formula & case & method & remark & change in spin moment of the ferromagnetic slab upon adsorption [μB per molecule] \\
\hline
pristine (111) facet of Ni & ordered monolayer of the phosphonic acid C12H27O3P (R-PO(OH)2 → RPO3H* + ½ H2, R = dodecyl), 3.85 molecules/nm², 1 per cell & rev-vdW-DF2 & not checked against measurements; uncertain by about 0.2 μB & 0.2 \\